Computed values

EAM (force field) gives an AgCuAl(100) slab (space group I4mm) (slab thickness = 11.0 Å) a surface energy σ of 1.28 J/m2.

DFT-PBE predicts that a nanosheet of ordered Hf0.5Ti0.5Se2 (remark: doubtful) has an average DOS within approximately ±0.4 eV of the Fermi level of 0.190 states/eV per atom.

PET-OMAD-S (machine-learned potential) predicts that a neutral Si vacancy (site 2 of 5) in TaSi5C6 (space group P3m1) (48-atom cell, from the pure elements) has a defect formation energy of 6.10 eV.

DFT (LDA) predicts that In3GaSb4 (space group P-43m) has a volume per atom of 32.2 Å³ per atom.

DFT (LDA) gives a PdCoOSe(11-20) slab (space group R3m) (slab thickness = 4.8 Å) a computed band-gap energy of 0.00 eV.

PET-OMat-S (machine-learned potential) gives a B1 lead sulfide(110) slab (slab thickness = 4.3 Å) a surface energy σ of 0.18 J/m2.

MACE-MPA-0 (machine-learned potential) gives HfHgO3 (space group R32) a K0 of 46 GPa.

DFT (r2SCAN) predicts that the (11-20) surface of GaAlAsSb (space group R3m) (6.3 Å film) (remark: doubtful: it includes the strain energy of another functional's geometry) has a surface energy σ of 0.70 J/m2.

PBE+D3(BJ) predicts that a nanosheet of ordered In0.5Ga0.5Se (space group Pm) (2L) has a cleavage energy Ecl of 0.31 J/m2.

DFT (LDA) gives an ordered Cd0.5Hg0.5S0.5Te0.5(11-20) slab (space group R3m) (slab thickness = 4.4 Å) a conduction band minimum below the vacuum level of 3.85 eV.

DFT-PBE gives a neutral vacant Cd site (Va(Cd)) in ordered Mg0.5Cd0.5GeAs2 (space group I-4) (calculated in a cell of 32 atoms) an average displacement of first-nearest-neighbor atoms away from the defect site of -0.295 angstrom and a largest atomic shift in the host crystal of 0.330 angstrom.

In experiments on CaI2 (P-3m1), the formation enthalpy is -533.5 kJ/mol (single crystal, 298 K). DFT (LDA) gives calcium iodide (space group Pnnm) a ΔEf of -2.01 eV per atom.